{"formula": "2H-BaNiO3", "sg": "P63/mmc", "case": "temperature: 600, bands: hse06, carriers: electrons, doping: 19", "xc": "AMSET without the carriers' screening of phonons (r²SCAN's bands fitted to HSE06's, with spin-orbit coupling)", "Seebeck coefficient with 10¹⁹ electrons per cm³ at 600 K by AMSET [μV/K]": -588, "peak power factor with electrons at 600 K by AMSET [μW/(cm K²)]": 3.7, "peak power factor with electrons at 600 K by AMSET along the best axis [μW/(cm K²)]": 7.2, "ratio of the best axis's peak power factor with electrons at 600 K by AMSET to the worst axis's at that doping": 3.6, "peak figure of merit with electrons at 600 K for an assumed lattice": 0.21}
{"formula": "Sn3TeSe2", "sg": "Pnma", "case": "temperature: 600, bands: hse06, carriers: electrons, doping: 19", "xc": "AMSET without the carriers' screening of phonons (r²SCAN's bands fitted to HSE06's, with spin-orbit coupling)", "Seebeck coefficient with 10¹⁹ electrons per cm³ at 600 K by AMSET [μV/K]": -232, "peak power factor with electrons at 600 K by AMSET [μW/(cm K²)]": 19.5, "peak power factor with electrons at 600 K by AMSET along the best axis [μW/(cm K²)]": 47.7, "ratio of the best axis's peak power factor with electrons at 600 K by AMSET to the worst axis's at that doping": 7.7, "peak figure of merit with electrons at 600 K for an assumed lattice": 0.48}
{"formula": "Nb3Bi2Te5", "sg": "I-43m", "case": "temperature: 600, bands: hse06, carriers: electrons, doping: 19", "xc": "AMSET without the carriers' screening of phonons (r²SCAN's bands fitted to HSE06's, with spin-orbit coupling)", "Seebeck coefficient with 10¹⁹ electrons per cm³ at 600 K by AMSET [μV/K]": -496, "peak power factor with electrons at 600 K by AMSET [μW/(cm K²)]": 10.2, "peak power factor with electrons at 600 K by AMSET along the best axis [μW/(cm K²)]": 10.2, "ratio of the best axis's peak power factor with electrons at 600 K by AMSET to the worst axis's at that doping": 1.0, "peak figure of merit with electrons at 600 K for an assumed lattice": 0.56}
{"formula": "ordered Mg0.5Hg0.5As4", "sg": "P2_1", "case": "temperature: 600, bands: hse06, carriers: electrons, doping: 19", "xc": "AMSET without the carriers' screening of phonons (r²SCAN's bands fitted to HSE06's, with spin-orbit coupling)", "Seebeck coefficient with 10¹⁹ electrons per cm³ at 600 K by AMSET [μV/K]": -274, "peak power factor with electrons at 600 K by AMSET [μW/(cm K²)]": 14.9, "peak power factor with electrons at 600 K by AMSET along the best axis [μW/(cm K²)]": 22.4, "ratio of the best axis's peak power factor with electrons at 600 K by AMSET to the worst axis's at that doping": 2.9, "peak figure of merit with electrons at 600 K for an assumed lattice": 0.60}